Simulation summary

optB88-vdW run on ordered Hf0.6Zr0.4N [R-3m], V_N^0 (site 1 of 3), relative to the pure elements, supercell of 30 atoms (remark: doubtful: it includes the strain energy of another functional's geometry) finished: defect formation energy = 4.0 eV
DFT-PBE run on hexagonal close-packed rhenium, W_Re, on 1 of 36 sublattice sites finished: density of states within about 0.4 eV of the Fermi level = 0.840 states/eV per atom
DFT-PBEsol run on cubic boron arsenide [F-43m], (110)-oriented surface, 10.1 Å thick layer finished: ionization energy = 5.2 eV
DFT-PBEsol run on LiAg2Cd [P4/mmm], (110) surface, 4.5 Å film finished: surface energy = 0.8 J/m2
DFT-PBEsol run on In2AlAs3 [Cm], Hg_Al, on 1 of 5 sublattice sites (remark: doubtful) finished: substitution energy = 1.6 eV
r²SCAN+rVV10 run on Cu7AuAg4Sn4 [P-43m] (remark: doubtful: it includes the strain energy of another functional's geometry) finished: energy of formation = 0.1 eV/atom
optB88-vdW run on 1T-niobium disulfide, two-dimensional (2D) nanosheet, 3 layers thick finished: density of states within about 0.2 eV of the Fermi level = 0.581 states/eV per atom
DFT-PBEsol run on PbGeO3 (lead metagermanate) [C2/m], Ne_i^0, relative to the pure elements, supercell of 30 atoms finished: defect formation energy = 1.5 eV
rev-vdW-DF2 run on NbMoSe2Te2 [P3m1], Al_Mo, on 1 of 4 sublattice sites finished: density of states within about 0.4 eV of the Fermi level = 0.598 states/eV per atom
DFT-PBEsol run on AlBP2 [P-4m2] finished: mean electron mass = 0.43 m_e
DFT-PBE run on ordered Sc0.5Al0.5N [Cm] finished: energy of formation = -1.5 eV/atom
r²SCAN+rVV10 run on ordered Mg0.6Zn0.4O [I4/mmm], In_Mg (site 1 of 2), on 1 of 15 sublattice sites finished: substitution energy = 5.0 eV
DFT-PBEsol run on YPaO4 [I41/amd], V_Pa^0, supercell of 24 atoms finished: net spin moment of the cell = 4.999 μB, largest spin moment on one atom = 0.532 μB
PBE+D3(BJ) run on TaSe2 (tantalum diselenide) [P63/mmc] finished: lattice constant a = 3.422 Å, lattice constant c = 12.67 Å, density = 8.758 g/cm³, mean distance to the nearest neighbour = 2.595 Å, mean spacing of the layers = 6.335 Å; vs experiment: a = 3.434, c = 12.692 Å (2H), density = 8.66 g/cm³ (2H)
DFT (LDA) run on TiCoNi2Al2 [Amm2], (010)-oriented surface, 8.1 Å thick layer (remark: doubtful: it includes the strain energy of another functional's geometry) finished: surface energy = 2.1 J/m2
DFT-PBE run on ordered Sn0.75Ge0.25O2 [Immm], V_Sn^0 (site 2 of 2), supercell of 24 atoms finished: calculated widest gap near the Fermi level = 0.727 eV, calculated gap between filled and empty levels = 0.000 eV